{"compound": "ScTa2C3", "space_group": "Immm", "method": "r2SCAN", "plasma frequency [eV]": 5.35, "RMS Fermi velocity [×10⁵ m/s]": 7.38, "ρ·λ [×10⁻¹⁶ Ω m²]": 13.1, "smallest intraband plasma frequency [eV]": 4.72, "ħω_p (max) [eV]": 5.67, "ρλ product along the best axis [×10⁻¹⁶ Ω m²]": 11.6}
{"compound": "Ta14V", "space_group": "P4_2/mnm", "method": "r2SCAN", "plasma frequency [eV]": 1.75, "RMS Fermi velocity [×10⁵ m/s]": 1.65, "ρ·λ [×10⁻¹⁶ Ω m²]": 30.5, "smallest intraband plasma frequency [eV]": 1.74, "ħω_p (max) [eV]": 1.76, "ρλ product along the best axis [×10⁻¹⁶ Ω m²]": 29.9}
{"compound": "SrCu2", "space_group": "I4_1/amd", "method": "r2SCAN", "plasma frequency [eV]": 4.47, "RMS Fermi velocity [×10⁵ m/s]": 6.37, "ρ·λ [×10⁻¹⁶ Ω m²]": 17.3, "smallest intraband plasma frequency [eV]": 3.89, "ħω_p (max) [eV]": 5.46, "ρλ product along the best axis [×10⁻¹⁶ Ω m²]": 11.2}
{"compound": "YAgGa", "space_group": "C2/m", "method": "r2SCAN", "plasma frequency [eV]": 3.98, "RMS Fermi velocity [×10⁵ m/s]": 5.46, "ρ·λ [×10⁻¹⁶ Ω m²]": 18.7, "smallest intraband plasma frequency [eV]": 3.27, "ħω_p (max) [eV]": 4.40, "ρλ product along the best axis [×10⁻¹⁶ Ω m²]": 16.1}